Simulation summary

* PtCo4Nb (F-43m): hybrid DFT (HSE06) (remark: doubtful) volume 13.2 Å³ per atom
* GeBi2S2Te2 (Imm2), at 6 GPa: DFT (r2SCAN) longest distance from Te to its first shell of neighbours 3.194 Å, change in volume -12.12 %
* AuVS2 (R-3m), at 15 GPa: DFT (r2SCAN) lattice constant a 3.051 Å, lattice constant c 22.46 Å, density 8.587 g/cm³, mean distance to the nearest neighbour 2.284 Å, shortest distance from V to its first shell of neighbours 2.280 Å, longest distance from V to its first shell of neighbours 2.280 Å
* SnAlCuSe4 (Imma): DFT (r2SCAN) energy of formation -0.60 eV per atom